DFT results

near-interface oxygen vacancy in a-Al2O3/a-InGa3Zn2O8, 4.9 Å into the amorphous InGa3Zn2O8 from interface 1
functional: HISS
remark: one site in one model; the glass itself may hold the carrier; a lower structure may be missing; the same calculation in HSE06 missed its lab check
(+2/0) charge transition level above the VBM of amorphous InGa3Zn2O8: 3.31 eV

hydrogen interstitial close to the amorphous HfO2/amorphous InGa3Zn2O8 interface, 0.9 Å into the amorphous InGa3Zn2O8 from interface 2, bonded to 1 O at charge +1, bonded to 1 Hf + 2 Zn at charge -1
functional: TASK
remark: one site in one model; one charge is only metastable; the glass itself may hold the carrier; the same calculation in HSE06 missed its lab check
(+1/-1) charge transition level above the VBM of amorphous InGa3Zn2O8: 2.83 eV